DFT results

CuAu-type InGaAs<sub>2</sub>, interstitial He diffusion, an ordered alloy, path: the lowest for long-range travel within one plane, charge 0 / HSE06 (remark: a rival form or path lies close; not checked against measurements) / minimum eigenvalue of ΔP<sub>ij</sub> = P<sub>ij</sub>(saddle) − ⟨P<sub>ij</sub>(ground state)⟩, averaged over orientations, P being the elastic dipole tensor (positive for expansion) -1.7 eV / intermediate principal value of the saddle-point elastic dipole tensor relative to the orientation-averaged ground state (positive = expansive) 1.9 eV / ΔP<sub>max</sub>, largest principal elastic dipole of the transition state after subtracting the orientation-averaged ground-state dipole (positive for dilatation of the crystal) 2.4 eV
amorphous In-Zn oxide (In:Zn = 5:1), In atom (bonded to 6 O at 2.12 to 2.43 Å), defect-free, quenched sample 4 / r2SCAN with semicore states (remark: such values missed their lab check, which had only other elements; a learned potential made the glass) / indium-115 quadrupolar coupling C_Q -262 MHz